At the r²SCAN+rVV10 level, a free-standing (111) slab of monoclinic (P21/c) HfO<sub>2</sub> with 3 cation layers (lateral cell dimensions optimized, as-cut areas used, no adsorbates) (remark: not checked against measurements) shows a lower principal in-plane strain from the bulk's lattice (positive if tensile) of -3.86 %, a higher principal in-plane strain from the bulk's lattice (positive if tensile) of -0.25 % and an energy gained by relaxing the in-plane lattice of 54.5 meV per cation.